Zn4SeS3 in P-43m, No. 215 was studied in DFT-r2SCAN, where its high-frequency dielectric constant ε_∞ equals 5.66, its ε_ionic equals 3.13, its refractive index equals 2.38, its double refraction equals 0.000, its sub-bandgap reflectance equals 0.166 and its electronic polarizability α_e equals 23.6 Å³ per formula unit.
CsBa2Cr2F11 in I4/mmm, No. 139 was studied in DFT-HSE06, where its high-frequency dielectric constant ε_∞ equals 2.21, its refractive index equals 1.49, its double refraction equals 0.013, its sub-bandgap reflectance equals 0.038 and its electronic polarizability α_e equals 18.9 Å³ per formula unit.
Ca3Si8P14 in P21/c, No. 14 was studied in DFT-r2SCAN, where its high-frequency dielectric constant ε_∞ equals 9.77, its ε_ionic equals 4.06, its refractive index equals 3.13, its double refraction equals 0.134, its sub-bandgap reflectance equals 0.265 and its electronic polarizability α_e equals 91.8 Å³ per formula unit.
Mg2AlVO6 in R3, No. 146 was studied in DFT-HSE06, where its high-frequency dielectric constant ε_∞ equals 4.42, its refractive index equals 2.10, its double refraction equals 0.019, its sub-bandgap reflectance equals 0.126 and its electronic polarizability α_e equals 12.0 Å³ per formula unit.
NaHf2(AsO4)3 in R-3c was studied in DFT-r2SCAN, where its high-frequency dielectric constant ε_∞ equals 2.93, its ε_ionic equals 6.20, its refractive index equals 1.71, its double refraction equals 0.021, its sub-bandgap reflectance equals 0.069 and its electronic polarizability α_e equals 26.0 Å³ per formula unit.
Within DFT-r2SCAN, Ca3ZnAl4O10 in Pca21, No. 29 is found to have a high-frequency dielectric constant ε_∞ of 2.95, an ε_ionic of 6.40, a refractive index of 1.72, a double refraction of 0.006, a sub-bandgap reflectance of 0.070 and an electronic polarizability α_e of 21.5 Å³ per formula unit.
Within r²SCAN and r²SCAN+rVV10, aluminum monotelluride in P63/mmc, No. 194 is found to have a high-frequency dielectric constant ε_∞ of 7.07, an ε_ionic of 1.42, a refractive index of 2.66, a double refraction of 0.363, a sub-bandgap reflectance of 0.205 and an electronic polarizability α_e of 10.0 Å³ per formula unit.
NaTb(SO4)2·H2O in P3121 was studied in DFT-HSE06, where its high-frequency dielectric constant ε_∞ equals 2.49, its refractive index equals 1.58, its double refraction equals 0.050, its sub-bandgap reflectance equals 0.050 and its electronic polarizability α_e equals 13.6 Å³ per formula unit.
Within DFT-HSE06, AgC3N2H6S in P-1, No. 2 is found to have a high-frequency dielectric constant ε_∞ of 3.09, a refractive index of 1.76, a double refraction of 0.270, a sub-bandgap reflectance of 0.075 and an electronic polarizability α_e of 13.5 Å³ per formula unit.
SrMg2Bi2 in P-3m1, No. 164 was studied in DFT-HSE06, where its high-frequency dielectric constant ε_∞ equals 10.5, its refractive index equals 3.23, its double refraction equals 0.005, its sub-bandgap reflectance equals 0.278 and its electronic polarizability α_e equals 28.7 Å³ per formula unit.
Sr2FeAl3O8 in P21, No. 4 was studied in r²SCAN+U and HSE06, where its high-frequency dielectric constant ε_∞ equals 2.89, its ε_ionic equals 6.05, its refractive index equals 1.70, its double refraction equals 0.023, its sub-bandgap reflectance equals 0.067 and its electronic polarizability α_e equals 18.2 Å³ per formula unit.
Within r²SCAN+rVV10 and HSE06, Rb3NiO2 in P42/mnm is found to have a high-frequency dielectric constant ε_∞ of 3.19, an ε_ionic of 9.33, a refractive index of 1.79, a double refraction of 0.032, a sub-bandgap reflectance of 0.079 and an electronic polarizability α_e of 14.1 Å³ per formula unit.
Within r²SCAN+U and HSE06, KCe(SO4)2·H2O in P21/c, No. 14 is found to have a high-frequency dielectric constant ε_∞ of 2.49, an ε_ionic of 5.61, a refractive index of 1.58, a double refraction of 0.053, a sub-bandgap reflectance of 0.050 and an electronic polarizability α_e of 15.6 Å³ per formula unit. Experimentally, it has a refractive index of 1.592 (single crystal, at 488 nm, middle principal value, 298 K).
MnSc2S4 in C2/m, No. 12 was studied in r²SCAN and HSE06, where its high-frequency dielectric constant ε_∞ equals 6.58, its ε_ionic equals 10.9, its refractive index equals 2.57, its double refraction equals 0.147, its sub-bandgap reflectance equals 0.193 and its electronic polarizability α_e equals 22.0 Å³ per formula unit.
copper germanate in P21/c, No. 14 was studied in r²SCAN and HSE06, where its high-frequency dielectric constant ε_∞ equals 4.11, its ε_ionic equals 6.70, its refractive index equals 2.03, its double refraction equals 0.103, its sub-bandgap reflectance equals 0.115 and its electronic polarizability α_e equals 6.20 Å³ per formula unit. Measurements on CuGeO3 (Pmma) find an electronic permittivity of 3 (along y, axis labelled y in source).
Within DFT-HSE06, HfNbO4 in I41md, No. 109 is found to have a high-frequency dielectric constant ε_∞ of 4.84, a refractive index of 2.20, a double refraction of 0.092, a sub-bandgap reflectance of 0.141 and an electronic polarizability α_e of 9.90 Å³ per formula unit.
silver hexafluorosilicate in C2/m, No. 12 was studied in DFT-HSE06, where its high-frequency dielectric constant ε_∞ equals 2.30, its refractive index equals 1.52, its double refraction equals 0.022, its sub-bandgap reflectance equals 0.042 and its electronic polarizability α_e equals 8.43 Å³ per formula unit.
Yb2O2(CN2) in P-3m1, No. 164 was studied in DFT-HSE06, where its high-frequency dielectric constant ε_∞ equals 3.76, its refractive index equals 1.94, its double refraction equals 0.302, its sub-bandgap reflectance equals 0.102 and its electronic polarizability α_e equals 10.6 Å³ per formula unit.
Within PBEsol+U, CaRu2O6 in P-31m, No. 162 is found to have a high-frequency dielectric constant ε_∞ of 8.65, an ε_ionic of 11.9, a refractive index of 2.94, a double refraction of 1.120, a sub-bandgap reflectance of 0.243 and an electronic polarizability α_e of 19.3 Å³ per formula unit.
Within DFT-HSE06, Gd2Ti4O11 in C2/c, No. 15 is found to have a high-frequency dielectric constant ε_∞ of 4.58, a refractive index of 2.14, a double refraction of 0.110, a sub-bandgap reflectance of 0.132 and an electronic polarizability α_e of 26.2 Å³ per formula unit.
Sr6ScCr(BO3)6 in R-3, No. 148 was studied in r²SCAN+U and HSE06, where its high-frequency dielectric constant ε_∞ equals 3.08, its ε_ionic equals 6.93, its refractive index equals 1.76, its double refraction equals 0.037, its sub-bandgap reflectance equals 0.075 and its electronic polarizability α_e equals 37.3 Å³ per formula unit.
tin diselenide in I-42d, No. 122 was studied in r²SCAN and r²SCAN+rVV10, where its high-frequency dielectric constant ε_∞ equals 6.97, its ε_ionic equals 4.14, its refractive index equals 2.64, its double refraction equals 0.137, its sub-bandgap reflectance equals 0.203 and its electronic polarizability α_e equals 14.5 Å³ per formula unit. As measured, SnSe2 (CdI2 type, P-3m1) has a size of the birefringence of 0.38 (single crystal, at 1000 nm). As measured, SnSe2 (P-3m1) has an electronic permittivity of 9.4 (along c, infrared reflectivity) and a refractive index of 2.88 (along c).
SrPtO3 in Cmcm was studied in DFT-r2SCAN, where its high-frequency dielectric constant ε_∞ equals 6.58, its ε_ionic equals 5.31, its refractive index equals 2.57, its double refraction equals 0.578, its sub-bandgap reflectance equals 0.193 and its electronic polarizability α_e equals 9.67 Å³ per formula unit.
Ba2CaSnSe4 in P2/m, No. 10 was studied in DFT-HSE06, where its high-frequency dielectric constant ε_∞ equals 6.45, its refractive index equals 2.54, its double refraction equals 0.102, its sub-bandgap reflectance equals 0.189 and its electronic polarizability α_e equals 38.4 Å³ per formula unit.
Within DFT-HSE06, Li6ZnO4 in P42/nmc, No. 137 is found to have a high-frequency dielectric constant ε_∞ of 2.88, a refractive index of 1.70, a double refraction of 0.035, a sub-bandgap reflectance of 0.067 and an electronic polarizability α_e of 8.94 Å³ per formula unit.
Within r²SCAN+U and HSE06, BaDyFe4O7 in P1 is found to have a high-frequency dielectric constant ε_∞ of 4.39, an ε_ionic of 14.5, a refractive index of 2.09, a double refraction of 0.129, a sub-bandgap reflectance of 0.125 and an electronic polarizability α_e of 22.8 Å³ per formula unit.
LaZnFeSnO6 in Pc, No. 7 was studied in r²SCAN+U and HSE06, where its high-frequency dielectric constant ε_∞ equals 4.48, its ε_ionic equals 14.2, its refractive index equals 2.12, its double refraction equals 0.046, its sub-bandgap reflectance equals 0.129 and its electronic polarizability α_e equals 15.8 Å³ per formula unit.
Within DFT-r2SCAN, ErPS in Pnma is found to have a high-frequency dielectric constant ε_∞ of 11.6, an ε_ionic of 7.75, a refractive index of 3.41, a double refraction of 0.615, a sub-bandgap reflectance of 0.298 and an electronic polarizability α_e of 10.8 Å³ per formula unit.
Within DFT-HSE06, uvarovite (Ca3Cr2Si3O12) is found to have a high-frequency dielectric constant ε_∞ of 3.38, a refractive index of 1.84, a double refraction of 0.000, a sub-bandgap reflectance of 0.087 and an electronic polarizability α_e of 22.9 Å³ per formula unit. In the lab, Ca3Cr2Si3O12 (Ia-3d) shows a refractive index of 1.85 (garnet (uvarovite), at 589 nm).
Within DFT-HSE06, BaFe3(CO3)4 in R3 is found to have a high-frequency dielectric constant ε_∞ of 3.02, a refractive index of 1.74, a double refraction of 0.191, a sub-bandgap reflectance of 0.072 and an electronic polarizability α_e of 21.7 Å³ per formula unit.
Within r²SCAN and HSE06, CsPd2F5 in Imma, No. 74 is found to have a high-frequency dielectric constant ε_∞ of 2.88, an ε_ionic of 3.13, a refractive index of 1.70, a double refraction of 0.095, a sub-bandgap reflectance of 0.067 and an electronic polarizability α_e of 12.6 Å³ per formula unit.
thortveitite-type manganese pyrophosphate was studied in PBEsol+U, where its high-frequency dielectric constant ε_∞ equals 3.17, its ε_ionic equals 6.62, its refractive index equals 1.78, its double refraction equals 0.034, its sub-bandgap reflectance equals 0.079 and its electronic polarizability α_e equals 12.8 Å³ per formula unit. As measured, it has a refractive index of 1.695 (at 589 nm).